Calculated properties

[DFT (r2SCAN)] Ga-Zn-O in the amorphous phase (Ga:Zn at. ratio 1:5), O atom (bonded to 1 Ga and 3 Zn at 1.92 to 2.13 Å), pristine, quenched model 5 (remark: such values missed their lab check; a learned potential made the glass; the sign means little, as η is near 1): ¹⁷O quadrupolar coupling constant C_Q = -3.91 MHz, electric-field-gradient (EFG) asymmetry η = 0.93
[LAK on r²SCAN geometries] amorphous In-Ga-Zn oxide (In:Ga:Zn = 1:4:1), O atom (bonded to 1 In, 1 Ga and 1 Zn; 3.54 Å from the defect) at an O vacancy holding one H (charge +1; as H on metal; the missing O was bonded to 1 In, 1 Ga and 1 Zn; nearest metals Ga at 2.1 Å, Zn at 2.1 Å, In at 2.7 Å, Ga at 2.7 Å and Zn at 3.1 Å) (remark: such values missed their lab check; a learned potential made the glass; the sign means little, as η is near 1): ¹⁷O quadrupolar coupling constant C_Q = -4.93 MHz
[LAK on r²SCAN geometries] a-InGaZnO (In:Ga:Zn = 1:3:6), O atom (bonded to 1 In, 1 Ga and 1 Zn; 1.51 Å from the defect) at interstitial H (charge +1; as a hydroxyl; nearest metals Ga at 2.4 Å, Ga at 2.5 Å, Zn at 2.6 Å, Zn at 2.7 Å and Ga at 2.9 Å) (remark: such values missed their lab check; a learned potential made the glass): ¹⁷O quadrupolar coupling constant C_Q = 3.69 MHz
[HSE06 on r²SCAN geometries] In-Zn-O in the amorphous phase (In:Zn at. ratio 5:1), O atom (bonded to 2 In and 1 Zn; 2.85 Å from the defect) at an O vacancy (charge +2; the missing O was bonded to 4 In; nearest metals In at 2.0 Å, In at 2.5 Å, In at 2.9 Å, In at 3.0 Å and Zn at 3.2 Å) (remark: such values missed their lab check; a learned potential made the glass; includes a lasting rearrangement of the glass): ¹⁷O quadrupolar coupling constant C_Q = 5.38 MHz
[LAK on r²SCAN geometries] amorphous In-Ga oxide (In:Ga = 1:5), O atom (bonded to 3 Ga; 3.13 Å from the defect) at an O vacancy with two H 4.2 and 7.2 Å away (charge +2; as one H on metal and a hydroxyl; the missing O was bonded to 3 Ga; the metals nearest to the vacant site are Ga at 1.9 Å, Ga at 2.2 Å, Ga at 2.3 Å, Ga at 3.0 Å and Ga at 3.0 Å) (remark: such values missed their lab check; a learned potential made the glass): ¹⁷O quadrupolar coupling constant C_Q = 4.90 MHz
[HSE06 on r²SCAN geometries] a-InGaZnO (In:Ga:Zn = 4:2:3), O atom (bonded to 2 In and 1 Zn; 3.03 Å from the defect) at an O vacancy holding two H (charge 0; as two H on metals; the missing O was bonded to 1 In, 1 Ga and 2 Zn; nearest metals Ga at 1.6 Å, Zn at 1.9 Å, In at 2.5 Å, Zn at 2.7 Å and Zn at 3.4 Å) (remark: such values missed their lab check; a learned potential made the glass): ¹⁷O quadrupolar coupling constant C_Q = 4.58 MHz
[HSE06 on r²SCAN geometries] amorphous In-Ga-Zn oxide (In:Ga:Zn = 2:3:1), O atom (bonded to 1 In and 2 Ga; 3.34 Å from the defect) at an O vacancy holding one H (charge -1; as H on metal; the missing O was bonded to 2 In and 2 Ga; nearest metals In at 1.6 Å, In at 2.1 Å, Ga at 2.2 Å, Ga at 2.3 Å and Zn at 3.4 Å) (remark: such values missed their lab check; a learned potential made the glass; metals trap two of the electrons, and in HSE06 such forms are almost never as stable as charge +1): ¹⁷O quadrupolar coupling constant C_Q = 3.73 MHz
[HSE06 on r²SCAN geometries] a-InGaZnO (In:Ga:Zn = 5:1:3), O atom (of a hydroxyl; neighbours Zn at 2.20 Å (which has 5 O), In at 2.25 Å (6 O), In at 2.32 Å (5 O), In at 2.46 Å (6 O); H at 0.975 Å; 0.98 Å from the defect) at interstitial H (charge +1; as a hydroxyl; nearest metals Zn at 2.6 Å, In at 2.6 Å, In at 2.7 Å, In at 2.7 Å and In at 2.8 Å) (remark: such values missed their lab check; a learned potential made the glass): ¹⁷O quadrupolar coupling constant C_Q = -5.58 MHz, electric-field-gradient (EFG) asymmetry η = 0.25
[HSE06 on r²SCAN geometries] In-Zn-O in the amorphous phase (In:Zn at. ratio 1:3), O atom (bonded to 5 Zn; 2.73 Å from the defect) at an O vacancy with one H 2.5 Å away (charge -1; as H on metal; the missing O was bonded to 1 In and 3 Zn; the metals nearest to the vacant site are Zn at 1.5 Å, Zn at 1.7 Å, In at 2.1 Å, Zn at 2.1 Å and Zn at 3.1 Å) (remark: such values missed their lab check; a learned potential made the glass; it may ionize in a larger cell; metals trap two of the electrons, and in HSE06 such forms are almost never as stable as charge +1): ¹⁷O quadrupolar coupling constant C_Q = 1.77 MHz
[HSE06 on r²SCAN geometries] amorphous In-Zn oxide (In:Zn = 1:2), O atom (bonded to 1 In and 2 Zn at 1.88 to 2.07 Å), defect-free, quenched sample 6 (remark: such values missed their lab check; a learned potential made the glass): ¹⁷O quadrupolar coupling constant C_Q = 4.18 MHz
[LAK on r²SCAN geometries] In-Ga-O in the amorphous phase (In:Ga at. ratio 1:2), O atom (bonded to 2 In and 2 Ga; 3.74 Å from the defect) at an O vacancy (charge +2; the missing O was bonded to 3 In and 1 Ga; nearest metals In at 2.3 Å, In at 2.3 Å, Ga at 2.5 Å, In at 2.9 Å and Ga at 3.6 Å) (remark: such values missed their lab check; a learned potential made the glass; includes a lasting rearrangement of the glass): ¹⁷O quadrupolar coupling constant C_Q = 3.31 MHz
[LAK on r²SCAN geometries] a-InGaZnO (In:Ga:Zn = 1:1:4), O atom (bonded to 1 Ga and 2 Zn; 2.89 Å from the defect) at an O vacancy holding two H (charge +2; as one H on metal and a hydroxyl; the missing O was bonded to 1 In, 1 Ga and 2 Zn; nearest metals Ga at 1.9 Å, Zn at 2.0 Å, In at 2.6 Å, Ga at 3.3 Å and Zn at 3.5 Å) (remark: such values missed their lab check; a learned potential made the glass; the structure isn't a minimum in HSE06): ¹⁷O quadrupolar coupling constant C_Q = 5.37 MHz
[LAK on r²SCAN geometries] amorphous In-Ga-Zn oxide (In:Ga:Zn = 1:1:2), O atom (bonded to 1 In and 3 Zn; 3.02 Å from the defect) at an O vacancy holding one H (charge -1; as H on metal; the missing O was bonded to 1 In, 1 Ga and 2 Zn; nearest metals In at 2.0 Å, Zn at 2.0 Å, Zn at 2.1 Å, Ga at 2.2 Å and Zn at 3.4 Å) (remark: such values missed their lab check; a learned potential made the glass; metals trap two of the electrons, and in HSE06 such forms are almost never as stable as charge +1): ¹⁷O quadrupolar coupling constant C_Q = 3.82 MHz
[LAK on r²SCAN geometries] amorphous Ga2O3, O atom (bonded to 3 Ga; 2.60 Å from the defect) at interstitial H (charge -1; as H on metal; nearest metals Ga at 1.6 Å, Ga at 2.8 Å, Ga at 2.9 Å, Ga at 3.0 Å and Ga at 3.2 Å) (remark: such values missed their lab check; a learned potential made the glass; usually not the lowest form at this charge): ¹⁷O quadrupolar coupling constant C_Q = 5.27 MHz
[DFT (r2SCAN)] Ga-Zn-O in the amorphous phase (Ga:Zn at. ratio 5:1), O atom (bonded to 3 Ga; 3.91 Å from the defect) at interstitial H (charge -1; as H on metal; nearest metals Ga at 1.7 Å, Zn at 1.7 Å, Ga at 3.0 Å, Ga at 3.1 Å and Ga at 3.2 Å) (remark: such values missed their lab check; a learned potential made the glass; usually not the lowest form at this charge; includes a lasting rearrangement of the glass): ¹⁷O quadrupolar coupling constant C_Q = 4.68 MHz, electric-field-gradient (EFG) asymmetry η = 0.65
[LAK on r²SCAN geometries] In-Ga-O in the amorphous phase (In:Ga at. ratio 2:1), O atom (bonded to 3 In and 1 Ga; 3.74 Å from the defect) at an O vacancy (charge +2; the missing O was bonded to 4 In; nearest metals In at 1.8 Å, In at 2.3 Å, In at 2.5 Å, In at 2.8 Å and Ga at 3.5 Å) (remark: such values missed their lab check; a learned potential made the glass; includes a lasting rearrangement of the glass): ¹⁷O quadrupolar coupling constant C_Q = 2.90 MHz